1. MgGeO<sub>2</sub> (Cmc2<sub>1</sub>): PBE enthalpy of formation -1.72 eV atom⁻¹
2. Mo<sub>2</sub>Hf<sub>2</sub>N<sub>3</sub> (R3m): r2SCAN (remark: doubtful: it includes the strain energy of another functional's geometry) enthalpy of formation -0.64 eV atom⁻¹
3. RuAs4 (P-1): PBE (remark: doubtful: it includes the strain energy of another functional's geometry) enthalpy of formation -0.16 eV atom⁻¹
4. CdSb<sub>2</sub>SnS<sub>6</sub>, isolated sheet: PBEsol enthalpy of formation -0.13 eV atom⁻¹
5. MgAl2HfO6 (I-42m): WC (remark: doubtful: it includes the strain energy of another functional's geometry) enthalpy of formation -2.99 eV atom⁻¹
6. ordered Sc<sub>1.5</sub>Al<sub>0.5</sub>YN<sub>3</sub> (C2/m): PBEsol enthalpy of formation -1.78 eV atom⁻¹
7. PbSnGe<sub>2</sub> (P-4m2): MACE-MPA-0 (machine-learned potential) enthalpy of formation 0.14 eV atom⁻¹
8. ordered RbCl<sub>0.75</sub>Br<sub>0.25</sub> (Pmmm): MACE-MPA-0 (machine-learned potential) enthalpy of formation -1.95 eV atom⁻¹
9. PbGeSiO<sub>6</sub> (P2): MACE-MPA-0 (machine-learned potential) enthalpy of formation -1.72 eV atom⁻¹
10. Ca2InSbO6 (P4/mmm): MACE-MPA-0+D3(BJ) (machine-learned potential) enthalpy of formation -2.21 eV atom⁻¹
11. HfWSe<sub>4</sub> (P-6m2): r2SCAN (remark: doubtful: it includes the strain energy of another functional's geometry) enthalpy of formation -0.90 eV atom⁻¹
12. Au<sub>2</sub>Rh<sub>2</sub>CS (P4mm): PET-OMat-S (machine-learned potential) (remark: doubtful: it includes the strain energy of another functional's geometry) enthalpy of formation 0.69 eV atom⁻¹
13. Fe<sub>4</sub>Lu<sub>3</sub>YO<sub>12</sub> (Pm): PBE+U enthalpy of formation -2.91 eV atom⁻¹
14. BaMnGe2 (I4/mmm): PET-OMat-S (machine-learned potential) enthalpy of formation -0.23 eV atom⁻¹
15. NaSrIn3P4 (P-43m): PBE+D3(BJ) (remark: doubtful: it includes the strain energy of another functional's geometry) enthalpy of formation -0.29 eV atom⁻¹
16. ε-tricobalt nitride: SevenNet-l3i5 (machine-learned potential) enthalpy of formation 0.01 eV atom⁻¹